DFT results

compound; space group; theory; result
Mn2Cr5O12; Cc; r2SCAN+U; energy above competing phases 77 meV/atom
AgBS₃; P2₁/c, No. 14; DFT (r2SCAN); energy above competing phases 25 meV/atom
Cl₄Cu; P2₁/c, No. 14; r2SCAN+rVV10; energy above competing phases 44 meV/atom
Ba₂N₄TiZn₂; P4₂/mcm, No. 132; r2SCAN+rVV10; energy above competing phases 141 meV/atom
F₄MoO₆V₂; P2₁, No. 4; r2SCAN+rVV10; energy above competing phases 45 meV/atom
Fe₃O₄ (triiron tetraoxide); I4₁/amd, No. 141; r2SCAN+U; energy above competing phases 15 meV/atom
Bi₂CdNa₂Rb₂; R3̄m, No. 166; DFT (PBE); "energy above competing phases 59 meV/atom; states at Fermi level 0.017 per eV per atom"
Cl₂H₆OS; Pm, No. 6; r2SCAN+D4; energy above competing phases 13 meV/atom
Li2AlBO4; Pmn21; DFT (r2SCAN); energy above competing phases 56 meV/atom
LiSbSiO5; C2/c; DFT (r2SCAN); energy above competing phases 2 meV/atom
Mn2MoO4; C2/c; r2SCAN+U+rVV10; energy above competing phases 0 meV/atom
ClP₈; C2/m, No. 12; r2SCAN+rVV10; energy above competing phases 22 meV/atom
CuPtSc; P4/nmm, No. 129; DFT (r2SCAN); "energy above competing phases 38 meV/atom; states at Fermi level 0.41 per eV per atom"
F₆O₄S₃; P1, No. 1; r2SCAN+D4; energy above competing phases 82 meV/atom
Fe₆PSi₂; P6̄2m, No. 189; DFT (PBE); energy above competing phases 26 meV/atom
N₆NbReY₂; R3, No. 146; DFT (r2SCAN); energy above competing phases 36 meV/atom
rock salt indium monoarsenide; Fm3̄m, No. 225; DFT (PBE); energy above competing phases 201 meV/atom
F₅K₂Ni; P4/mmm, No. 123; r2SCAN+U; energy above competing phases 1 meV/atom
Mn₂O₄Sr; Ama2, No. 40; r2SCAN+U+rVV10; energy above competing phases 37 meV/atom
Fe2OsAs6; Pnnm; DFT (r2SCAN); energy above competing phases 14 meV/atom
Ni₆SiTi; P4/mmm, No. 123; DFT (r2SCAN); "energy above competing phases 6 meV/atom; cohesive energy 5.10 eV/atom; states at Fermi level 0.31 per eV per atom"
CrF₆MgRb₂; P4/mmm, No. 123; r2SCAN+U; energy above competing phases 34 meV/atom
BiF₆NaTl₂; C2/c, No. 15; r2SCAN+rVV10; energy above competing phases 20 meV/atom
NiO (nickelous oxide); P6₃/mmc, No. 194; r2SCAN+U; energy above competing phases 79 meV/atom
InPt₂Zr₂; P4₂/mnm, No. 136; DFT (r2SCAN); energy above competing phases -21 meV/atom
Ba₃Cd₂O₃Se₂; R3m, No. 160; r2SCAN+rVV10; energy above competing phases 29 meV/atom
MnO₄Ti₂; I4₁/a, No. 88; r2SCAN+U; energy above competing phases -6 meV/atom
Ta3CP; Cmcm; DFT (r2SCAN); "energy above competing phases 74 meV/atom; states at Fermi level 0.48 per eV per atom"
Ba(OH)₂·H₂O; Cm, No. 8; r2SCAN+rVV10; energy above competing phases 30 meV/atom
Ac₃As₅Hf; P6̄2m, No. 189; DFT (r2SCAN); "energy above competing phases 27 meV/atom; states at Fermi level 0.20 per eV per atom"
B₄Re₄Y; P4₂/n, No. 86; DFT (PBE); energy above competing phases 46 meV/atom
FNi₂O₄P; I4₁/amd, No. 141; r2SCAN+U; energy above competing phases -33 meV/atom